Formula	Space group	System	Theory	Remark	Result
gas-phase dissociative ionization e⁻ + GaMe(NH2) → GaMe + NH2⁺ + 2 e⁻	-	-	r²SCAN-D4//ωB97X-D3(BJ)	not checked against measurements	thermodynamic threshold energy at 0 K 13.26 eV
Pt(acac) adsorbed on Pt(111)	-	acac: acetylacetonate	rev-vdW-DF2	-	shortest adsorbate-surface Pt-Pt bond length 2.58 Å; longest intra-adsorbate C-C bond length 1.50 Å; intra-adsorbate Pt–O bond length 2.05 Å; intra-adsorbate C–O bond length 1.29 Å
Zr at the coincidence interface of Cu(111) with β-Si3N4(0001)	-	one solute atom per 0.50 nm², matched at 9:1 surface cells, rotated by 0°, Si3N4 strained by -0.3% and -0.3%	r²SCAN	not checked against measurements; an idealized interface, with no sites tried inside the Si3N4; the conductor would break within itself first; the fracture surfaces are metastable	surface segregation energy E$_{seg}$^surf relative to substitution in bulk Cu, solute on the Cu fracture surface (negative if bound) -0.53 eV
grain boundary diffusion of F along the Σ5 (210)[001] symmetric tilt grain boundary in fcc Al	-	-	GGA-PBEsol	the same calculation in r2SCAN missed its lab check	activation energy for diffusion along [001] (including any defect formation energy) 0.30 eV; activation energy for diffusion along [1$\bar{2}$0] (including any defect formation energy) 0.43 eV; activation energy in the easiest direction minus the bulk value -0.33 eV; activation enthalpy of s·δ·D$_{gb}$ relative to volume diffusion, lowest-energy direction -0.98 eV
Rh(C2H4)2Cp adsorbed on Rh(211)	-	-	rev-vdW-DF2	this method missed its lab check; some starts fell apart, so it may be short-lived	formation energy (against Rh(C2H4)2Cp(g)) -2.97 eV; formation energy referenced to solid Rh and gas-phase CH$_{4}$ and H$_{2}$ 7.42 eV
amorphous In-Ga-Zn oxide (In:Ga:Zn = 1:2:1)	-	O vacancy (charge +1)	LAK on r²SCAN geometries	not checked against measurements; a learned potential made the glass; such forms are almost never the stable ones; some sites may ionize in a larger cell; some sites aren't minima in HSE06	average overall EPR linewidth (standard deviation) from In, Ga and H hyperfine interactions for 33 sites 192.7 mT; minimum standard deviation of the full EPR spectrum due to In, Ga and H hyperfine coupling among 33 sites 18.8 mT; σ of the entire EPR pattern (In, Ga and H hfs), max of 33 sites 740.3 mT; standard deviation (1σ) across 33 sites of the overall rms ESR linewidth from In, Ga and H hyperfine coupling 188.3 mT
hydroxylated monoclinic ZrO$_{2}$ ($\bar{1}$11) facet with 4.5 μ-OH groups per nm²	-	O atom (in C9H17N2O3Zr; bonded to 2 O) of the adsorbed product of the step O-Zr(C5H5)(NMe2)2* + O3 → O-Zr(NMe2)2(C5H5O3)* (earlier: ZrCp(NMe2)3 binds at O-H and loses NMe2 as HNMe2), adsorption density 0.75 nm⁻²	HSE06 ΔSCF on r²SCAN+rVV10 geometries	not checked against measurements; the product may have lower forms; less sure, as electrons probably drifted into a level that the hole pulls down	core-level O 1s binding-energy shift (relative to O bonded to 2 O in gaseous O3) -8.15 eV
wurtzite-structure Ga$_{0.75}$Sc$_{0.25}$N with 2.08% of its cation sites occupied by B	-	zero external stress, random alloy modelled by one Ga$_{35}$Sc$_{12}$BN$_{48}$ SQS	HSE06 on r²SCAN+rVV10 geometries	this method missed its lab check	computed band gap (counting any defect levels) 3.68 eV
perovskite PbTiO3	-	(001) film at +1% biaxial strain, space group Amm2	GGA-PBEsol	not checked against measurements	strain energy relative to the unstrained cell 37.1 meV per formula unit; average in-plane stress σ$_{avg}$ (> 0 for tension) 1.9 GPa
added copper atom in densified amorphous SiO$_{2}$	-	cell average, taking the minimum-energy configuration from each cell	r²SCAN	not checked against measurements; the glass is a bond-switching model	(2+/+) charge transition level above the VBM 0.55 eV; (+/-) charge transition level above the VBM 4.17 eV
NH$_{2}$/NH-terminated amorphous Si$_{3}$N$_{4}$ (4.3 NH$_{2}$/nm², 4.3 NH/nm²)	-	reaction [C2H3O2]* + MoCl5 → Cl* + [C2H3O2]MoCl4 at a full inhibitor layer of acetic acid (bound by AcOH + NH2* → C2H3O2* + NH3; 4.3 per nm²), less one molecule per cell,, A = 1.16 nm² per cell	rev-vdW-DF2//r²SCAN+rVV10	not checked against measurements; its edge-sharing tetrahedra may be unusually reactive; its electronic state is in doubt; one patch of a glass that a learned potential made; the slab has a lower form	ΔE$_{rxn}$ (separated reactants → adsorbed products) -0.26 eV
loss of F⁻ from ZrHF$_{2}$ on gas-phase electron attachment to leave neutral ZrHF	-	-	r²SCAN-D4//ωB97X-D3(BJ)	not checked against measurements	thermodynamic threshold energy at 0 K 3.60 eV
non-crystalline In-Zn oxide of metal composition In:Zn = 1:1	-	O atom (bonded to 2 In and 1 Zn; to 3 In and 1 Zn without the defect; 3.91 Å from the defect) at an O vacancy (charge +2; the missing O was bonded to 3 In and 1 Zn; nearest metals In at 2.1 Å, Zn at 2.5 Å, In at 2.6 Å, In at 2.6 Å and In at 3.5 Å)	r²SCAN	such values missed their lab check; a learned potential made the glass; includes a lasting rearrangement of the glass	¹⁷O C_Q 3.12 MHz; η$_{Q}$ 0.24
bixbyite indium(III) oxide	Ia$\bar{3}$, No. 206	S$_{i}$ diffusion, path: the lowest for long-range travel, charge +2	GGA-PBEsol	a rival form or path lies close; not checked against measurements	activation volume for migration (positive when the barrier increases with pressure) -0.7 Å^3; lowest slope of migration energy vs. tensile biaxial strain in the (001) plane among hop orientations -56 meV/%; rate of change of the diffusion barrier with equibiaxial tensile strain in the (001) plane, highest value over orientations 133 meV/%; smallest signed change in migration barrier per unit tensile strain over all orientations, uniaxial stress along [110] -95 meV/%; upper limit over orientations of the slope of hopping barrier versus tensile strain, uniaxial loading along [110] 78 meV/%
3-layer MoS$_{2}$ with AbA BcB CaC stacking	-	site order bottom to top, uppercase = anion, symmetric double-gate doping, T$_{el}$ = 300 K, fixed ions	rev-vdW-DF2	not checked against measurements	carrier density in layer 1 from the bottom normalized to the total of 0.3×10¹³ holes/cm² 0.15; carrier density in layer 2 from the bottom normalized to the total of 0.3×10¹³ holes/cm² 0.57; carrier density in layer 3 from the bottom normalized to the total of 0.3×10¹³ holes/cm² 0.28; fraction of the 2DEG in layer 1 from the bottom at sheet density n$_{s}$ = 0.3×10¹³ cm⁻² 0.42; fraction of the 2DEG in layer 2 from the bottom at sheet density n$_{s}$ = 0.3×10¹³ cm⁻² 0.43; fraction of the 2DEG in layer 3 from the bottom at sheet density n$_{s}$ = 0.3×10¹³ cm⁻² 0.15
Ga-substituted AlN in the layered hexagonal phase, kept flat, with Ga at 8.33% cation-site occupancy	-	zero external stress, random alloy modelled by one Al$_{44}$Ga$_{4}$N$_{48}$ SQS	r²SCAN+rVV10	-	cell volume per cation 19.59 Å^3; c/a ratio 1.269